Computed values

DFT-PBEsol predicts that the (110) surface plane of TiWCr2C2 (P4mm) (thickness t = 4.3 Å) (remark: doubtful) has a surface energy σ of 2.35 J/m^2.

DFT-PBE predicts that the (010) surface plane of InAl2P3 (Imm2) (thickness t = 5.9 Å) has a calculated Eg (direct) of 0.734 eV.

DFT-PBEsol gives Ga substituting for Ge (site 1 of 2) in GeSi2N4 (Pm) (1 in 4) (remark: doubtful) a net magnetic moment of the simulation cell (spin only) of 0.070 μ_B and a largest single-site spin moment (m_max) of 0.029 μ_B.

WC predicts that the (001) surface of YInN2 (I41/amd) (7.0 Å film) (remark: doubtful: the k-points may have missed a band edge, or a crossing of bands) has a work function φ of 3.74 eV.

DFT-r2SCAN gives the (11-20) surface of 2H-SiC (P63mc) (4.6 Å film, hydrogen-capped) an IP of 5.68 eV.

DFT-r2SCAN predicts that the (100) surface plane of YTaGa6 (I4mm) (thickness t = 8.0 Å) (remark: doubtful: the cells may differ in a second way, such as a distortion that only some of them made, so their differences needn't come from the stated change) has a DOS within ~0.2 eV of EF of 0.384 states/eV per atom.

DFT-HSE06 predicts that a 2D slab of α-titanium trichloride (2-layer) has a magnetic moment of 0.25 Bohr magnetons per atom.

DFT-PBE gives the (0001) surface plane of Y2O3 (yttria) (R-3c) (thickness t = 7.6 Å) a mean NN distance of 2.164 angstrom, a film thickness measured between the outermost atomic centers of 5.911 angstrom and a min. internuclear distance of 2.072 angstrom.